Computed values

Within LAK on r2SCAN geometries, an O atom (bonded to 2 In and 2 Ga; 3.19 Å from the defect) at an O vacancy (charge 0; the missing O was bonded to 2 In and 1 Ga; nearest metals In at 1.6 Å, Ga at 1.8 Å, In at 2.7 Å, Ga at 3.0 Å and Ga at 3.3 Å) in indium gallium oxide (amorphous, 1 In per 2 Ga) (remark: such values missed their lab check; a learned potential made the glass) is found to have a ¹⁷O NMR quadrupolar coupling parameter C_Q of 2.54 MHz.
An O atom (bonded to 1 Ga and 2 Zn at 1.80 to 1.94 Å) in gallium zinc oxide (amorphous, 1 Ga per 1 Zn) (sample 6, generated by quenching, no defect introduced) was studied in LAK on r2SCAN geometries (remark: such values missed their lab check; a learned potential made the glass; the sign means little, as η is near 1), where its ¹⁷O NMR quadrupolar coupling parameter C_Q equals 3.63 MHz.
Within HSE06 on r2SCAN geometries, an O atom (bonded to 3 In and 1 Ga; 3.25 Å from the defect) at an O vacancy with one H 6.8 Å away (charge +1; as H on metal; the missing O was bonded to 2 In, 1 Ga and 1 Zn; the metals nearest to the vacant site are Zn at 1.9 Å, In at 1.9 Å, Ga at 2.3 Å, In at 2.5 Å and In at 3.4 Å) in amorphous In-Ga-Zn-O (In:Ga:Zn = 3:2:1) (remark: such values missed their lab check; a learned potential made the glass; includes a lasting rearrangement of the glass) is found to have a ¹⁷O NMR quadrupolar coupling parameter C_Q of 2.03 MHz.
An O atom (bonded to 2 Ga and 1 Zn at 1.82 to 2.02 Å) in amorphous In-Ga-Zn oxide (In:Ga:Zn = 1:4:1) (defect-free, quenched sample 7) was studied in r2SCAN with semicore states (remark: such values missed their lab check; a learned potential made the glass), where its ¹⁷O NMR quadrupolar coupling parameter C_Q equals 6.29 MHz.
Within r2SCAN, an O atom (bonded to 1 In and 3 Zn; 2.65 Å from the defect) at interstitial H (charge -1; as a hydroxyl; nearest metals Zn at 2.4 Å, Zn at 2.5 Å, Zn at 2.8 Å, Zn at 2.8 Å and Zn at 2.8 Å) in indium zinc oxide (amorphous, 1 In per 1 Zn) (remark: such values missed their lab check; a learned potential made the glass; it may ionize in a larger cell; metals trap two of the electrons, and in HSE06 such forms are almost never as stable as charge +1; the sign means little, as η is near 1) is found to have a ¹⁷O NMR quadrupolar coupling parameter C_Q of -2.12 MHz and an asymmetry parameter η of the electric field gradient tensor of 0.96.
An O atom (bonded to 1 In, 1 Ga and 1 Zn; 2.78 Å from the defect) at an O vacancy holding two H (charge 0; as two H on metals; the missing O was bonded to 2 In and 1 Zn; nearest metals Zn at 2.0 Å, In at 2.1 Å, Zn at 2.9 Å, In at 3.1 Å and Zn at 3.4 Å) in amorphous In-Ga-Zn-O (In:Ga:Zn = 2:1:2) was studied in r2SCAN (remark: such values missed their lab check; a learned potential made the glass; includes a lasting rearrangement of the glass), where its ¹⁷O NMR quadrupolar coupling parameter C_Q equals 4.13 MHz and its asymmetry parameter η of the electric field gradient tensor equals 0.82.
Within r2SCAN, an O atom (bonded to 2 In and 2 Zn; 3.44 Å from the defect) at an O vacancy holding one H (charge -1; as H on metal; the missing O was bonded to 1 In and 2 Zn; nearest metals Zn at 1.6 Å, Zn at 1.8 Å, In at 1.8 Å, Zn at 2.8 Å and In at 2.9 Å) in amorphous In-Ga-Zn-O (In:Ga:Zn = 1:1:4) (remark: such values missed their lab check; a learned potential made the glass; metals trap two of the electrons, and in HSE06 such forms are almost never as stable as charge +1) is found to have a ¹⁷O NMR quadrupolar coupling parameter C_Q of -3.24 MHz and an asymmetry parameter η of the electric field gradient tensor of 0.64.
Within LAK on r2SCAN geometries, an O atom (bonded to 2 In and 1 Ga; 3.28 Å from the defect) at an O vacancy with one H 4.0 Å away (charge -1; as H on metal; the missing O was bonded to 2 In and 1 Ga; the metals nearest to the vacant site are Zn at 1.7 Å, In at 2.0 Å, In at 2.5 Å, Zn at 3.0 Å and Ga at 3.5 Å) in amorphous InGaZnO4 (cooled at 270 K/ps) (remark: such values missed their lab check; a learned potential made the glass; it may ionize in a larger cell; metals trap two of the electrons, and in HSE06 such forms are almost never as stable as charge +1) is found to have a ¹⁷O NMR quadrupolar coupling parameter C_Q of 5.21 MHz.
Within LAK on r2SCAN geometries, an O atom (bonded to 2 In and 1 Ga; to 3 In and 1 Ga without the defect; 2.64 Å from the defect) at an O vacancy (charge 0; the missing O was bonded to 3 In and 1 Ga; nearest metals In at 1.7 Å, In at 2.3 Å, Ga at 2.5 Å, Ga at 2.8 Å and In at 2.8 Å) in amorphous In-Ga-Zn oxide (In:Ga:Zn = 2:3:1) (remark: such values missed their lab check; a learned potential made the glass) is found to have a ¹⁷O NMR quadrupolar coupling parameter C_Q of 3.80 MHz.
Within r2SCAN, an O atom (bonded to 3 Ga; 2.73 Å from the defect) at an O vacancy (charge +2; the missing O was bonded to 3 Ga; nearest metals Ga at 2.2 Å, Ga at 2.3 Å, Ga at 2.3 Å, Ga at 3.4 Å and In at 3.4 Å) in indium gallium oxide (amorphous, 1 In per 5 Ga) (remark: such values missed their lab check; a learned potential made the glass) is found to have a ¹⁷O NMR quadrupolar coupling parameter C_Q of 5.62 MHz and an asymmetry parameter η of the electric field gradient tensor of 0.44.
An O atom (bonded to 4 Zn; 2.60 Å from the defect) at an O vacancy holding two H (charge 0; as two H on metals; the missing O was bonded to 2 In and 2 Zn; nearest metals Zn at 2.1 Å, In at 2.3 Å, In at 2.5 Å, In at 3.0 Å and Zn at 3.3 Å) in indium zinc oxide (amorphous, 2 In per 1 Zn) was studied in LAK on r2SCAN geometries (remark: such values missed their lab check; a learned potential made the glass; includes a lasting rearrangement of the glass), where its ¹⁷O NMR quadrupolar coupling parameter C_Q equals 2.22 MHz.
Within HSE06 on r2SCAN geometries, an O atom (bonded to 2 In, 1 Ga and 1 Zn; 3.63 Å from the defect) at interstitial H (charge +1; as a hydroxyl; nearest metals Ga at 2.4 Å, In at 2.5 Å, Zn at 2.6 Å, Zn at 2.7 Å and In at 3.2 Å) in amorphous In-Ga-Zn-O (In:Ga:Zn = 2:1:3) (remark: such values missed their lab check; a learned potential made the glass; includes a lasting rearrangement of the glass) is found to have a ¹⁷O NMR quadrupolar coupling parameter C_Q of 2.46 MHz.
An O atom (bonded to 1 In, 1 Ga and 2 Zn; to 1 In, 1 Ga and 1 Zn without the defect; 3.41 Å from the defect) at an O vacancy (charge 0; the missing O was bonded to 1 In, 1 Ga and 2 Zn; nearest metals In at 1.6 Å, Ga at 1.9 Å, Zn at 2.1 Å, Zn at 2.1 Å and Zn at 3.5 Å) in amorphous In-Ga-Zn-O (In:Ga:Zn = 1:3:6) was studied in LAK on r2SCAN geometries (remark: such values missed their lab check; a learned potential made the glass), where its ¹⁷O NMR quadrupolar coupling parameter C_Q equals 3.35 MHz.
Within HSE06 on r2SCAN geometries, an O atom (bonded to 2 In and 2 Zn; 3.92 Å from the defect) at an O vacancy holding one H (charge -1; as H on metal; the missing O was bonded to 3 In and 1 Zn; nearest metals In at 1.6 Å, In at 2.0 Å, Zn at 2.3 Å, In at 2.7 Å and In at 3.6 Å) in indium zinc oxide (amorphous, 1 In per 3 Zn) (remark: such values missed their lab check; a learned potential made the glass; it may ionize in a larger cell; metals trap two of the electrons, and in HSE06 such forms are almost never as stable as charge +1) is found to have a ¹⁷O NMR quadrupolar coupling parameter C_Q of -1.71 MHz.
Within LAK on r2SCAN geometries, an O atom (bonded to 1 Ga and 3 Zn at 1.82 to 2.40 Å) in gallium zinc oxide (amorphous, 1 Ga per 2 Zn) (sample 4, generated by quenching, no defect introduced) (remark: such values missed their lab check; a learned potential made the glass) is found to have a ¹⁷O NMR quadrupolar coupling parameter C_Q of 4.11 MHz.
An O atom (bonded to 3 Ga; 2.55 Å from the defect) at interstitial H (charge +1; as a hydroxyl; nearest metals Ga at 2.5 Å, Ga at 2.5 Å, Ga at 2.6 Å, Ga at 2.8 Å and Ga at 2.8 Å) in glassy Ga2O3 was studied in LAK on r2SCAN geometries (remark: such values missed their lab check; a learned potential made the glass), where its ¹⁷O NMR quadrupolar coupling parameter C_Q equals 4.73 MHz.
Within r2SCAN, an O atom (bonded to 4 In; 2.75 Å from the defect) at an O vacancy holding two H (charge 0; as two H on metals; the missing O was bonded to 3 In and 1 Zn; nearest metals In at 2.2 Å, Zn at 2.2 Å, In at 2.3 Å, In at 2.5 Å and Ga at 3.2 Å) in amorphous In-Ga-Zn oxide (In:Ga:Zn = 4:1:1) (remark: such values missed their lab check; a learned potential made the glass) is found to have a ¹⁷O NMR quadrupolar coupling parameter C_Q of 2.89 MHz and an asymmetry parameter η of the electric field gradient tensor of 0.27.
An O atom (bonded to 2 In and 2 Zn; 2.59 Å from the defect) at interstitial H (charge +1; as a hydroxyl; nearest metals Zn at 2.3 Å, In at 2.7 Å, Zn at 2.8 Å, In at 2.9 Å and Zn at 3.0 Å) in indium zinc oxide (amorphous, 1 In per 2 Zn) was studied in HSE06 on r2SCAN geometries (remark: such values missed their lab check; a learned potential made the glass; includes a lasting rearrangement of the glass), where its ¹⁷O NMR quadrupolar coupling parameter C_Q equals -1.55 MHz.
Within LAK on r2SCAN geometries, an O atom (bonded to 1 In and 2 Ga; 2.93 Å from the defect) at interstitial H (charge -1; as a hydroxyl; nearest metals In at 2.7 Å, In at 2.7 Å, In at 2.7 Å, In at 2.8 Å and Ga at 3.1 Å) in amorphous In-Ga-Zn-O (In:Ga:Zn = 3:1:1) (remark: such values missed their lab check; a learned potential made the glass; metals trap two of the electrons, and in HSE06 such forms are almost never as stable as charge +1; includes a lasting rearrangement of the glass) is found to have a ¹⁷O NMR quadrupolar coupling parameter C_Q of 4.73 MHz.
An O atom (bonded to 2 In and 2 Zn; 3.48 Å from the defect) at an O vacancy (charge 0; the missing O was bonded to 1 In, 1 Ga and 2 Zn; nearest metals Ga at 1.6 Å, In at 1.6 Å, Zn at 2.7 Å, Zn at 2.9 Å and Ga at 3.1 Å) in amorphous In-Ga-Zn-O (In:Ga:Zn = 1:1:2) was studied in HSE06 on r2SCAN geometries (remark: such values missed their lab check; a learned potential made the glass; the sign means little, as η is near 1), where its ¹⁷O NMR quadrupolar coupling parameter C_Q equals 4.17 MHz.
An O atom (bonded to 4 In; 2.87 Å from the defect) at an O vacancy holding one H (charge +1; as H on metal; the missing O was bonded to 4 In; nearest metals In at 1.9 Å, In at 2.2 Å, In at 2.2 Å, In at 2.7 Å and In at 3.4 Å) in glassy In2O3 was studied in HSE06 on r2SCAN geometries (remark: such values missed their lab check; a learned potential made the glass; the sign means little, as η is near 1), where its ¹⁷O NMR quadrupolar coupling parameter C_Q equals -2.00 MHz.
Within r2SCAN, an O atom (bonded to 2 Ga and 2 Zn; 3.53 Å from the defect) at interstitial H (charge -1; as a hydroxyl; nearest metals Zn at 2.5 Å, Ga at 2.5 Å, Ga at 2.6 Å, Ga at 2.6 Å and Ga at 2.8 Å) in gallium zinc oxide (amorphous, 5 Ga per 1 Zn) (remark: such values missed their lab check; a learned potential made the glass; metals trap two of the electrons) is found to have a ¹⁷O NMR quadrupolar coupling parameter C_Q of 1.91 MHz and an asymmetry parameter η of the electric field gradient tensor of 0.43.
An O atom (bonded to 3 In and 1 Ga; 3.48 Å from the defect) at interstitial H (charge +1; as a hydroxyl; nearest metals In at 2.5 Å, In at 2.7 Å, Ga at 2.7 Å, In at 2.7 Å and In at 2.9 Å) in indium gallium oxide (amorphous, 2 In per 1 Ga) was studied in LAK on r2SCAN geometries (remark: such values missed their lab check; a learned potential made the glass), where its ¹⁷O NMR quadrupolar coupling parameter C_Q equals 2.31 MHz.
An O atom (neighbours Ga at 1.85 Å (which has 5 O), Ga at 1.90 Å (6 O), Ga at 1.95 Å (5 O); 3.39 Å from the defect) at an O vacancy holding one H (charge +1; as H on metal; the missing O was bonded to 1 In and 2 Ga; nearest metals Ga at 1.9 Å, In at 2.3 Å, Ga at 2.8 Å, In at 3.5 Å and In at 3.6 Å) in indium gallium oxide (amorphous, 1 In per 1 Ga) was studied in HSE06 on r2SCAN geometries (remark: such values missed their lab check; a learned potential made the glass), where its ¹⁷O NMR quadrupolar coupling parameter C_Q equals 4.63 MHz and its asymmetry parameter η of the electric field gradient tensor equals 0.50.